Simulation summary

Ca-doped, O-deficient Pca2_1 HfO2 with Ca on 3.12% of cation sites and O vacancies on 1.56% (charge-compensating) plus 3.12% (uncompensated) of the O sites, no applied stress, one quasirandom Hf31CaO61 supercell, single-domain homogeneous reversal, Pbcm-mediated, O crossing from one side of the cation planes to the other | HSE06 on r2SCAN+rVV10 geometries | theoretical energy band gap (at the transition state): 1.97 eV
m-phase Hf0.5Zr0.5O2 (P21/c), uncompensated V_O site fraction 3.12%, epitaxially strained to the (001) plane of the polar phase at -2% biaxial strain, in its own lowest-energy orientation, single Hf16Zr16O62 SQS | DFT (LDA) (remark: not checked against measurements) | theoretical energy band gap (counting any defect levels): 0.81 eV
Sr,Ta co-doped antipolar orthorhombic Pbca HfO2 with 3.12% Sr and 6.25% Ta on the cation sites, no applied stress, one SQS realization with cell contents Hf29Ta2SrO64 | DFT-r2SCAN (remark: not checked against measurements) | theoretical energy band gap (counting any defect levels): 4.10 eV
polar o-HfO2 with 6.25% of the cations replaced by Sc and 1.56% of the O sites left vacant as compensation, (111) thin film, +2% epitaxial strain, one Hf30Sc2O63 SQS supercell, lowest unconstrained path found for ferroelectric switching of 32 f.u. | HSE06 on r2SCAN+rVV10 geometries | theoretical energy band gap (at the transition state): 5.44 eV
a bilayer of SnSSe (S-Sn-Se from the bottom) on SnSe2 in AbC BaC stacking, sites lettered from the bottom, anions in capitals, strained to a common lattice | rev-vdW-DF2 (remark: not checked against measurements) | theoretical energy band gap: 0.48 eV
barium and tungsten co-doped o-Hf0.5Zr0.5O2 (Pbcn), dopant contents 3.12% Ba and 3.12% W of cation sites, no applied stress, one SQS realization with cell contents Hf15Zr15BaWO64 | DFT-PBEsol (remark: not checked against measurements) | theoretical energy band gap (counting any defect levels): 3.01 eV
polar orthorhombic (Pca21) HfO2 with Be on 3.12% of the cation sites and compensating vacancies on 1.56% of the O sites, (001) film at -2% biaxial strain, one quasi-random Hf31BeO63 cell, uniform polarization reversal with oxygen crossing the cation planes, through Pbcm | HSE06 on r2SCAN+rVV10 geometries | theoretical energy band gap (at the transition state): 5.04 eV
antiparallel bilayer of H-WTe2 on PtS2 in AbC BaB stacking, stacking listed bottom to top, anions in uppercase, layers strained to a common in-plane lattice constant | rev-vdW-DF2 (remark: not checked against measurements) | theoretical energy band gap: 0.43 eV
zinc-doped wurtzite BeO (16.7% of cation sites), zero stress, single Be40Zn8O48 SQS, homogeneous polarization switching via the nonpolar h-BN-like phase | HSE06 on r2SCAN+rVV10 geometries | theoretical energy band gap (at the transition state): 5.96 eV
Sr-doped monoclinic HfO2 (P21/c) with 3.12% of cation sites doped, charge-compensating O vacancies on 1.56% of O sites and uncompensated O vacancies on a further 3.12%, no applied stress, one SQS realization with cell contents Hf31SrO61 | DFT-r2SCAN (remark: not checked against measurements) | theoretical energy band gap (counting any defect levels): 1.21 eV
an SnS-type monolayer of SnSiSe2 (Si and Se above, Sn and Se below), relaxed from a polar start | r2SCAN+rVV10 (remark: not checked against measurements; another form is lower than the polar one) | theoretical energy band gap: 1.06 eV
wurtzite AlN with Zn on 8.33% of the cation sites and Sn on 8.33% of the cation sites, stress-free, one quasi-random Al40Zn4Sn4N48 cell | HSE06 on r2SCAN+rVV10 geometries (remark: this method missed its lab check) | theoretical energy band gap (counting any defect levels): 3.51 eV
2D heterojunction of monolayer ZrSe2 and polar α-In2Se3-structured monolayer Al2Se3, 1×1 polar layer strained to the 1×1 ZrSe2 lattice, with its polarization and tetrahedrally coordinated side toward the overlayer | HSE06 on r2SCAN+rVV10 geometries (remark: not checked against measurements) | theoretical energy band gap: 0.33 eV
anatase TiO2/SiO2 (100) superlattice, fully relaxed P2/m cell, repeat of 2 + 2 cation layers | HSE06 on r2SCAN+rVV10 geometries (remark: not checked against measurements) | theoretical energy band gap: 4.60 eV
monolayer of NbOF2 isostructural with NbOI2, geometry optimization started from a polar phase | HSE06 on r2SCAN+rVV10 geometries (remark: not checked against measurements; another form is lower than the polar one) | theoretical energy band gap: 1.46 eV
Ca-doped tetragonal (P42/nmc) Hf0.5Zr0.5O2 with Ca on 6.25% of cation sites and compensating vacancies on 3.12% of O sites, epitaxially strained to the (001) plane of the polar phase at +2% biaxial strain, in its own lowest-energy orientation, single Hf15Zr15Ca2O62 SQS | DFT-r2SCAN (remark: not checked against measurements; the tetragonal cell is distorted, and is tetragonal only on average) | theoretical energy band gap (counting any defect levels): 4.52 eV
calcium and titanium co-doped AlN, hexagonal BN-like polymorph with planarity enforced, 8.33% and 8.33% of cation sites respectively, in-plane lattice fixed to that of wurtzite (0001) at +3% biaxial strain, one Al40Ca4Ti4N48 special quasirandom structure | DFT (LDA) (remark: the same calculation in HSE06 missed its lab check) | theoretical energy band gap (counting any defect levels): 1.01 eV
sodium and indium co-doped ZnO, hexagonal BN-like polymorph with planarity enforced, 8.33% and 8.33% of cation sites respectively, no applied stress, one SQS realization with cell contents Zn40Na4In4O48 | HSE06 on r2SCAN+rVV10 geometries (remark: this method missed its lab check) | theoretical energy band gap (counting any defect levels): 2.21 eV
zinc blende Zn0.67Mg0.33O with Sn on 4.17% of the cation sites and compensating vacancies on 4.17% of the cation sites, stress-free, one quasi-random Zn28Mg16Sn2O48 cell | DFT-PBEsol (remark: the same calculation in HSE06 missed its lab check) | theoretical energy band gap (counting any defect levels): 0.86 eV
a 4-layer stack of GaS in AbbA BccB CaaC AccA stacking, sites lettered from the bottom, anions in capitals | optB86b-vdW (remark: not checked against measurements) | theoretical energy band gap: 1.80 eV
zinc-blende AlN co-doped with 8.33% Si on the cation sublattice and 8.33% C on the anion sublattice, no applied stress, one SQS realization with cell contents Al44Si4C4N44 | r2SCAN+rVV10 (remark: the same calculation in HSE06 missed its lab check) | theoretical energy band gap (counting any defect levels): 2.83 eV
6-layer stack of BN in Ab Ca Ab Ca Ab Bc stacking, stacking listed bottom to top, anions in uppercase | HSE06 on r2SCAN+rVV10 geometries (remark: not checked against measurements) | theoretical energy band gap: 5.60 eV
P21/c phase of Hf0.5Zr0.5O2, epitaxially strained to the (101) plane of the polar phase at +3% biaxial strain, in its own lowest-energy orientation, single Hf16Zr16O64 SQS | DFT-r2SCAN (remark: not checked against measurements) | theoretical energy band gap: 4.64 eV
heterobilayer of parallel GaSe-type InS stacked on ZrSe2 in the AbC AbbA configuration, stacking listed bottom to top, anions in uppercase, layers strained to a common in-plane lattice constant | HSE06 on r2SCAN+rVV10 geometries (remark: not checked against measurements) | theoretical energy band gap: 1.30 eV
polar orthorhombic (Pca21) HfO2 with In on 6.25% of the cation sites and compensating vacancies on 1.56% of the O sites, (001) film at +2% biaxial strain, one quasi-random Hf30In2O63 cell, lowest unconstrained path found for polarization reversal in 32 formula units | HSE06 on r2SCAN+rVV10 geometries | theoretical energy band gap (at the transition state): 4.85 eV
zinc-blende-type AlN alloyed with Ga and Gd at cation fractions of 12.5% and 12.5%, respectively, no applied stress, one SQS realization with cell contents Al36Ga6Gd6N48 | HSE06 on r2SCAN+rVV10 geometries (remark: this method missed its lab check; 4f levels left out) | theoretical energy band gap (counting any defect levels): 4.09 eV
Pca21 HfO2 with Se replacing 3.12% of the anions, relaxed lattice, Hf32O62Se2 simulation cell | DFT-r2SCAN (remark: not checked against measurements) | theoretical energy band gap (counting any defect levels): 2.81 eV